Relaxed structures from a DFT study of the reaction O-AlEt2* + OH → O-AlEt(OH)* + Et (ligand's substitution by a radical; following O-H* + AlEt3 → O-AlEt2* + C2H6; the grafted Al is bonded to one O and one OH of the surface) on α-cristobalite SiO2(101) with 4.9 single silanols per nm²

They can include metastable forms and reference structures, such as a clean host or a free molecule. Learned potentials proposed many of the starting structures, and made any amorphous part.

A slab (AlC4H26O65Si32, net moment 1 μB), relaxed in r2SCAN+rVV10 with the first 40 atoms held:
128
Lattice="12.8567 0 0 -2.0524 12.6918 0 0 0 25" pbc="T T F"
H 7.08 2.814 6
H 3.353 5.987 6
H -0.375 9.16 6
H 8.755 12.333 6
H 1.73 0.184 6.474
H 10.859 3.357 6.474
H 7.132 6.53 6.474
H 3.405 9.703 6.474
O 5.86 1.102 7.332
O 2.133 4.275 7.332
O 11.262 7.448 7.332
O 7.535 10.621 7.332
Si 6.589 2.542 7.355
Si 2.862 5.715 7.355
Si -0.866 8.888 7.355
Si 8.264 12.061 7.355
Si 2.254 0.295 7.843
O 9.267 0.518 7.774
Si 11.383 3.467 7.843
O 5.539 3.691 7.774
Si 7.656 6.64 7.843
O 1.812 6.864 7.774
Si 3.929 9.813 7.843
O 10.941 10.037 7.774
O 0 2.816 7.898
O 9.129 5.989 7.898
O 5.402 9.162 7.898
O 1.675 12.335 7.898
Si 5.232 0.017 8.345
O 2.383 1.84 8.29
Si 1.505 3.19 8.345
O 11.512 5.013 8.29
Si 10.634 6.363 8.345
O 7.785 8.186 8.29
Si 6.907 9.536 8.345
O 4.058 11.358 8.29
O 7.806 2.577 8.414
O 4.078 5.75 8.414
O 0.351 8.923 8.414
O 9.481 12.096 8.414
Si 5.381 4.895 8.849
Si 10.772 11.238 8.843
Si 9.104 1.72 8.851
O 10.409 2.672 8.864
O 6.682 5.85 8.862
Si 1.65 8.066 8.856
O 2.954 9.019 8.864
O -0.774 12.184 8.869
O 1.547 3.794 9.84
O 10.693 7.009 9.819
O 6.961 10.175 9.823
O 5.226 0.615 9.85
O 8.895 1.157 10.349
O 10.489 10.659 10.323
O 5.212 4.332 10.351
O 1.457 7.506 10.361
O 9.312 5.252 11.186
O 5.504 8.492 11.201
Si 4.635 0.371 11.338
O 0.171 2.07 11.274
Si 0.933 3.5 11.301
Si 10.047 6.691 11.254
Si 6.304 9.898 11.263
O 1.789 11.65 11.35
O -0.121 4.681 11.646
O 8.982 7.849 11.613
O 5.297 11.098 11.624
O 3.64 1.582 11.731
Si 11.054 10.776 11.826
Si 9.435 1.317 11.868
Si 5.724 4.545 11.872
Si 1.948 7.677 11.896
O -0.334 10.121 11.884
O 10.907 0.676 12.002
O 7.2 3.928 12.086
O 3.434 7.079 12.09
O 9.568 2.871 12.299
Si 8.75 4.26 12.345
O 5.843 6.112 12.261
Si 4.973 7.468 12.344
O -1.659 12.312 12.318
O 5.839 0.374 12.417
Si 12.439 1.025 12.369
O 2.089 3.542 12.425
O 11.208 6.715 12.381
O 2.023 9.222 12.359
O 7.468 9.861 12.389
Si 1.141 10.584 12.385
Si 8.774 8.982 12.748
O 8.42 0.535 12.846
Si 3.45 2.753 12.844
O 4.69 3.787 12.835
Si -0.339 5.837 12.754
O 0.934 6.829 12.835
O 10.06 9.965 12.824
Si 5.108 12.214 12.787
O -0.255 1.68 13.845
O 8.962 5.006 13.787
O 5.143 8.184 13.804
O 1.063 11.209 13.85
H 9.861 4.951 14.141
O -0.696 5.154 14.194
H 8.656 7.305 14.206
H 6.038 8.185 14.167
O 8.486 8.256 14.18
H -0.449 8.666 14.248
H 4.819 10.533 14.21
O 4.957 11.487 14.228
H -0.329 4.276 14.348
H 0.354 1.195 14.439
O 3.372 2.207 14.353
H 2.691 1.568 14.629
H 10.978 10.546 15.123
C -0.743 8.672 15.297
O 1.609 0.39 15.413
H 11.259 7.984 15.383
Al 0.325 11.497 15.356
C -1.154 10.03 15.763
H 0.065 8.246 15.894
H 3.165 12.081 15.872
H 1.443 0.758 16.285
H -1.389 10.13 16.82
H 1.862 10.107 16.839
C 2.621 12.169 16.814
H 4.306 0.502 16.894
C 1.508 11.135 16.947
H 3.354 12.027 17.618
H 0.937 11.223 17.872

A slab (AlC4H26O65Si32, net moment 1 μB), relaxed in r2SCAN+rVV10 with the first 40 atoms held:
128
Lattice="12.8567 0 0 -2.0524 12.6918 0 0 0 25" pbc="T T F"
H 7.08 2.814 6
H 3.353 5.987 6
H -0.375 9.16 6
H 8.755 12.333 6
H 1.73 0.184 6.474
H 10.859 3.357 6.474
H 7.132 6.53 6.474
H 3.405 9.703 6.474
O 5.86 1.102 7.332
O 2.133 4.275 7.332
O 11.262 7.448 7.332
O 7.535 10.621 7.332
Si 6.589 2.542 7.355
Si 2.862 5.715 7.355
Si -0.866 8.888 7.355
Si 8.264 12.061 7.355
Si 2.254 0.295 7.843
O 9.267 0.518 7.774
Si 11.383 3.467 7.843
O 5.539 3.691 7.774
Si 7.656 6.64 7.843
O 1.812 6.864 7.774
Si 3.929 9.813 7.843
O 10.941 10.037 7.774
O 0 2.816 7.898
O 9.129 5.989 7.898
O 5.402 9.162 7.898
O 1.675 12.335 7.898
Si 5.232 0.017 8.345
O 2.383 1.84 8.29
Si 1.505 3.19 8.345
O 11.512 5.013 8.29
Si 10.634 6.363 8.345
O 7.785 8.186 8.29
Si 6.907 9.536 8.345
O 4.058 11.358 8.29
O 7.806 2.577 8.414
O 4.078 5.75 8.414
O 0.351 8.923 8.414
O 9.481 12.096 8.414
Si 5.381 4.895 8.849
Si 10.773 11.238 8.842
Si 9.105 1.719 8.852
O 10.409 2.673 8.864
O 6.682 5.85 8.862
Si 1.649 8.066 8.854
O 2.954 9.019 8.864
O -0.774 12.185 8.869
O 5.227 0.621 9.847
O 1.543 3.793 9.841
O 10.696 7.01 9.818
O 6.955 10.174 9.825
O 5.211 4.331 10.349
O 10.493 10.655 10.322
O 8.902 1.157 10.352
O 1.455 7.501 10.357
O 9.316 5.252 11.183
O 5.504 8.493 11.21
Si 4.636 0.375 11.334
O 0.169 2.075 11.288
Si 0.934 3.504 11.305
Si 10.049 6.693 11.252
Si 6.304 9.9 11.269
O 1.788 11.654 11.34
O 8.982 7.849 11.609
O 5.299 11.098 11.64
O 3.638 1.583 11.728
O -0.118 4.687 11.651
Si 11.06 10.774 11.824
Si 9.438 1.319 11.871
Si 5.727 4.544 11.869
Si 1.953 7.675 11.889
O -0.328 10.118 11.886
O 10.91 0.677 12.015
O 7.204 3.926 12.079
O 3.435 7.069 12.081
O 9.573 2.875 12.299
Si 8.752 4.261 12.342
O 5.847 6.11 12.259
Si 4.972 7.463 12.345
O 2.035 9.223 12.342
O -1.654 12.31 12.311
O 5.838 0.378 12.412
Si 12.444 1.021 12.377
O 2.093 3.55 12.425
O 11.208 6.72 12.381
O 7.473 9.859 12.391
Si 1.151 10.582 12.373
Si 8.779 8.98 12.747
O 8.419 0.542 12.848
Si 3.452 2.756 12.842
O 4.696 3.785 12.834
Si -0.338 5.845 12.755
O 0.934 6.84 12.836
O 10.066 9.964 12.823
Si 5.106 12.222 12.797
O 8.958 5.011 13.783
O 5.125 8.169 13.81
O 1.088 11.2 13.842
O -0.239 1.661 13.859
H 9.854 4.952 14.144
O -0.695 5.172 14.199
H 8.645 7.294 14.191
H 6.016 8.193 14.178
O 8.508 8.251 14.18
H -0.455 8.677 14.225
H 4.754 10.574 14.245
O 4.957 11.516 14.247
O 3.371 2.21 14.35
H -0.308 4.306 14.372
H 0.364 1.17 14.452
H 2.684 1.58 14.629
H 11.052 10.635 15.043
H 11.209 8.034 15.334
C -0.77 8.697 15.268
O 1.648 0.371 15.442
Al 0.477 11.539 15.388
C -1.167 10.054 15.711
H 0.007 8.255 15.892
H 1.504 0.747 16.315
H 2.545 11.553 16.686
H -1.344 10.223 16.77
H 1.742 10.025 17.003
C 1.579 11.105 16.959
H 3.017 0.045 18.273
C 1.084 11.65 18.295
H 0.121 11.22 18.583
H 1.784 11.429 19.105

A slab (AlC4H26O65Si32, net moment 1 μB), relaxed in r2SCAN+rVV10 with the first 40 atoms held:
128
Lattice="12.8567 0 0 -2.0524 12.6918 0 0 0 25" pbc="T T F"
H 7.08 2.814 6
H 3.353 5.987 6
H -0.375 9.16 6
H 8.755 12.333 6
H 1.73 0.184 6.474
H 10.859 3.357 6.474
H 7.132 6.53 6.474
H 3.405 9.703 6.474
O 5.86 1.102 7.332
O 2.133 4.275 7.332
O 11.262 7.448 7.332
O 7.535 10.621 7.332
Si 6.589 2.542 7.355
Si 2.862 5.715 7.355
Si -0.866 8.888 7.355
Si 8.264 12.061 7.355
Si 2.254 0.295 7.843
O 9.267 0.518 7.774
Si 11.383 3.467 7.843
O 5.539 3.691 7.774
Si 7.656 6.64 7.843
O 1.812 6.864 7.774
Si 3.929 9.813 7.843
O 10.941 10.037 7.774
O 0 2.816 7.898
O 9.129 5.989 7.898
O 5.402 9.162 7.898
O 1.675 12.335 7.898
Si 5.232 0.017 8.345
O 2.383 1.84 8.29
Si 1.505 3.19 8.345
O 11.512 5.013 8.29
Si 10.634 6.363 8.345
O 7.785 8.186 8.29
Si 6.907 9.536 8.345
O 4.058 11.358 8.29
O 7.806 2.577 8.414
O 4.078 5.75 8.414
O 0.351 8.923 8.414
O 9.481 12.096 8.414
Si 9.105 1.72 8.85
Si 5.381 4.895 8.849
Si 10.773 11.237 8.844
O 10.409 2.673 8.864
O 6.682 5.851 8.862
Si 1.65 8.066 8.856
O 2.954 9.019 8.863
O -0.775 12.186 8.868
O 5.233 0.627 9.846
O 1.542 3.793 9.842
O 10.683 7.009 9.82
O 6.954 10.179 9.821
O 8.899 1.152 10.347
O 10.496 10.648 10.319
O 5.214 4.331 10.352
O 1.464 7.501 10.36
O 9.291 5.275 11.201
O 5.489 8.503 11.204
Si 4.616 0.382 11.322
O 0.125 2.11 11.289
Si 0.916 3.524 11.303
Si 10.032 6.712 11.258
Si 6.289 9.911 11.258
O 1.762 11.667 11.308
O -0.112 4.729 11.639
O 8.974 7.877 11.614
O 5.279 11.113 11.609
O 3.625 1.598 11.709
Si 11.051 10.785 11.826
Si 9.426 1.324 11.868
Si 5.717 4.55 11.875
Si 1.947 7.695 11.896
O -0.34 10.125 11.904
O 10.892 0.677 12.031
O 7.191 3.933 12.106
O 3.427 7.089 12.116
O 9.562 2.881 12.283
O 5.832 6.117 12.259
O 2.04 9.248 12.324
O -1.654 12.333 12.271
O 5.804 0.376 12.421
Si 12.43 1.031 12.37
O 2.07 3.548 12.433
Si 8.743 4.269 12.355
O 11.191 6.738 12.387
Si 4.97 7.477 12.351
O 7.448 9.888 12.387
Si 1.144 10.598 12.361
Si 8.758 9.013 12.746
O 8.391 0.555 12.837
Si 3.435 2.758 12.833
O 4.677 3.79 12.834
Si -0.347 5.874 12.756
O 0.918 6.876 12.846
O 10.04 9.997 12.821
Si 5.085 12.227 12.772
O 8.966 4.99 13.806
O 5.169 8.194 13.809
O 1.118 11.237 13.82
O -0.231 1.653 13.858
H 9.873 4.95 14.142
O -0.703 5.176 14.189
H 6.074 8.179 14.15
O 8.433 8.297 14.176
H 4.902 10.529 14.183
O 4.922 11.493 14.212
O 3.367 2.186 14.337
H 8.705 7.375 14.26
H 0.365 1.133 14.433
H -0.299 4.318 14.358
H 2.642 1.606 14.628
H -0.826 9.013 14.756
O 1.639 0.331 15.437
Al 0.589 11.576 15.396
H 2.727 12.623 15.52
H 10.86 10.018 15.6
C -1.138 9.358 15.745
H 3.329 10.203 16.077
H 1.344 0.627 16.302
H 11.358 8.479 16.291
C 2.435 12.122 16.447
C 0.008 10.035 16.503
H 0.857 9.359 16.623
C 3.245 10.95 16.868
H 4.271 11.281 17.08
H 4.111 0.093 17.222
H -0.3 10.363 17.5
H 2.852 10.478 17.768

A slab (AlC2H21O65Si32), relaxed in r2SCAN+rVV10 with the first 40 atoms held:
121
Lattice="12.8567 0 0 -2.0524 12.6918 0 0 0 25" pbc="T T F"
H 7.08 2.814 6
H 3.353 5.987 6
H -0.375 9.16 6
H 8.755 12.333 6
H 1.73 0.184 6.474
H 10.859 3.357 6.474
H 7.132 6.53 6.474
H 3.405 9.703 6.474
O 5.86 1.102 7.332
O 2.133 4.275 7.332
O 11.262 7.448 7.332
O 7.535 10.621 7.332
Si 6.589 2.542 7.355
Si 2.862 5.715 7.355
Si -0.866 8.888 7.355
Si 8.264 12.061 7.355
Si 2.254 0.295 7.843
O 9.267 0.518 7.774
Si 11.383 3.467 7.843
O 5.539 3.691 7.774
Si 7.656 6.64 7.843
O 1.812 6.864 7.774
Si 3.929 9.813 7.843
O 10.941 10.037 7.774
O 0 2.816 7.898
O 9.129 5.989 7.898
O 5.402 9.162 7.898
O 1.675 12.335 7.898
Si 5.232 0.017 8.345
O 2.383 1.84 8.29
Si 1.505 3.19 8.345
O 11.512 5.013 8.29
Si 10.634 6.363 8.345
O 7.785 8.186 8.29
Si 6.907 9.536 8.345
O 4.058 11.358 8.29
O 7.806 2.577 8.414
O 4.078 5.75 8.414
O 0.351 8.923 8.414
O 9.481 12.096 8.414
Si 9.107 1.72 8.854
O 10.406 2.676 8.865
Si 5.378 4.894 8.855
O 6.68 5.85 8.862
Si 1.65 8.063 8.85
O 2.952 9.021 8.863
Si 10.782 11.236 8.855
O -0.777 12.197 8.862
O 5.217 0.676 9.818
O 1.515 3.837 9.82
O 10.646 7.006 9.824
O 6.933 10.187 9.82
O 1.459 7.459 10.334
O 8.93 1.146 10.361
O 5.198 4.339 10.362
O 10.608 10.651 10.351
O 5.444 8.541 11.221
Si 4.515 0.471 11.256
O 0.036 2.212 11.256
Si 0.834 3.624 11.262
O 9.172 5.371 11.254
Si 9.966 6.784 11.264
Si 6.25 9.941 11.251
O 1.676 11.754 11.255
O 3.55 1.707 11.611
O -0.18 4.845 11.571
O 8.954 8.003 11.585
O 5.228 11.157 11.577
Si 9.397 1.377 11.898
Si 5.646 4.567 11.904
Si 1.918 7.722 11.865
Si 11.074 10.885 11.89
O 3.389 7.112 12.144
O 10.86 0.782 12.197
O 7.114 3.957 12.178
O 2.048 9.295 12.163
O -0.323 10.277 12.184
O -1.68 12.46 12.22
O 5.725 0.485 12.348
O 9.478 2.942 12.265
O 5.774 6.139 12.269
Si 12.421 1.15 12.396
O 1.983 3.663 12.393
Si 8.663 4.33 12.395
O 11.119 6.81 12.399
Si 4.929 7.508 12.37
O 7.392 9.974 12.395
Si 1.234 10.676 12.405
Si -0.404 5.955 12.733
Si 8.729 9.12 12.74
Si 4.986 12.323 12.654
O 8.326 0.574 12.836
Si 3.305 2.811 12.789
O 0.86 6.959 12.825
O 9.991 10.123 12.828
O 4.583 3.81 12.85
O 5.161 8.236 13.817
O 1.605 11.272 13.829
O -0.158 1.798 13.861
O 8.919 5 13.859
O -0.749 5.225 14.148
O 4.568 11.542 14.091
H 0.763 1.771 14.166
O 2.947 2.133 14.2
H 9.834 4.966 14.174
H 6.055 8.151 14.178
O 8.375 8.397 14.156
H 5 10.686 14.25
H 8.784 7.545 14.34
H -0.294 4.401 14.352
H 3.617 1.561 14.671
Al 2.819 11.601 15.012
O 4.724 0.605 15.38
H 5.176 1.015 16.117
H 2.845 9.294 16.053
H 5.279 9.833 16.233
C 3.141 10.285 16.417
C 4.57 10.211 16.977
H 2.445 10.498 17.238
H 4.943 11.187 17.301
H 4.647 9.537 17.835

A slab (AlC2H21O65Si32), relaxed in r2SCAN+rVV10 with the first 40 atoms held:
121
Lattice="12.8567 0 0 -2.0524 12.6918 0 0 0 25" pbc="T T F"
H 7.08 2.814 6
H 3.353 5.987 6
H -0.375 9.16 6
H 8.755 12.333 6
H 1.73 0.184 6.474
H 10.859 3.357 6.474
H 7.132 6.53 6.474
H 3.405 9.703 6.474
O 5.86 1.102 7.332
O 2.133 4.275 7.332
O 11.262 7.448 7.332
O 7.535 10.621 7.332
Si 6.589 2.542 7.355
Si 2.862 5.715 7.355
Si -0.866 8.888 7.355
Si 8.264 12.061 7.355
Si 2.254 0.295 7.843
O 9.267 0.518 7.774
Si 11.383 3.467 7.843
O 5.539 3.691 7.774
Si 7.656 6.64 7.843
O 1.812 6.864 7.774
Si 3.929 9.813 7.843
O 10.941 10.037 7.774
O 0 2.816 7.898
O 9.129 5.989 7.898
O 5.402 9.162 7.898
O 1.675 12.335 7.898
Si 5.232 0.017 8.345
O 2.383 1.84 8.29
Si 1.505 3.19 8.345
O 11.512 5.013 8.29
Si 10.634 6.363 8.345
O 7.785 8.186 8.29
Si 6.907 9.536 8.345
O 4.058 11.358 8.29
O 7.806 2.577 8.414
O 4.078 5.75 8.414
O 0.351 8.923 8.414
O 9.481 12.096 8.414
Si 9.105 1.719 8.849
O 10.408 2.675 8.863
Si 5.379 4.893 8.85
O 6.682 5.846 8.866
Si 1.649 8.069 8.866
O 2.958 9.014 8.861
Si 10.773 11.236 8.85
O -0.776 12.188 8.866
O 5.292 0.637 9.833
O 1.54 3.798 9.84
O 10.673 7.002 9.824
O 6.924 10.166 9.827
O 8.899 1.151 10.343
O 10.507 10.662 10.333
O 5.189 4.32 10.353
O 1.452 7.56 10.391
O 9.235 5.306 11.21
O 1.809 11.58 11.172
Si 4.639 0.299 11.264
O 0.069 2.129 11.258
Si 0.869 3.53 11.277
Si 10.007 6.73 11.262
O 5.512 8.475 11.26
Si 6.279 9.905 11.278
O 3.59 1.495 11.607
O -0.119 4.75 11.628
O 8.974 7.916 11.611
O 5.255 11.1 11.63
Si 9.4 1.34 11.871
Si 5.683 4.513 11.882
Si 1.909 7.742 11.942
O -0.341 10.19 11.947
Si 11.043 10.825 11.851
O 10.86 0.694 12.07
O 7.161 3.923 12.115
O 3.389 7.131 12.144
O 9.542 2.904 12.264
O 5.733 6.062 12.314
O -1.681 12.381 12.27
O 5.756 0.33 12.43
Si 12.399 1.071 12.381
O 2.054 3.507 12.398
Si 8.712 4.282 12.359
O 11.162 6.731 12.394
Si 4.939 7.469 12.401
O 1.987 9.279 12.436
O 7.453 9.925 12.387
Si 1.149 10.671 12.363
Si 3.399 2.669 12.672
O 8.341 0.59 12.824
O 4.655 3.654 12.812
Si -0.373 5.876 12.765
Si 8.755 9.045 12.756
O 10.038 10.026 12.838
Si 5.072 12.22 12.794
O 0.884 6.882 12.861
O 1.183 11.535 13.697
O -0.218 1.757 13.83
O 8.923 4.989 13.815
O 5.131 8.156 13.863
O 3.139 1.877 14.138
H 9.822 4.946 14.17
O -0.713 5.128 14.174
H 6.038 8.234 14.189
O 8.407 8.322 14.173
H -0.447 4.204 14.253
H 8.706 7.413 14.288
H 4.632 10.658 14.332
O 4.998 11.545 14.258
H 0.299 1.208 14.481
H 2.465 2.312 14.683
Al 3.087 0.055 14.913
O 1.426 0.405 15.398
H 5.408 0.334 15.788
H 2.819 10.561 16.173
H -1.01 12.673 16.166
C 4.475 0.019 16.27
C 2.646 11.338 16.922
H 4.281 0.771 17.044
H 1.778 11.02 17.508
H 3.507 11.334 17.596
